Calculated properties

a regular Si-Si bond with added H near the interface of SiO2 on relaxed Si0.5Ge0.5(001), 0.7 Å into the Si0.5Ge0.5 from interface 2 | hybrid DFT (HSE06) (remark: one site in one model; the passivant doesn't stay bonded at the defect; not checked against measurements) | binding energy relative to an isolated H atom with the Fermi level at the conduction band minimum of Si₀.₅Ge₀.₅ (positive = bound): 1.57 eV